PBEsol gives HfZrO4 (space group Pc) (at 2.5 GPa) (remark: doubtful) a minimum first-shell coordination distance d_min of Hf of 2.048 Å and a d_max from Hf to its first coordination shell of 2.207 Å.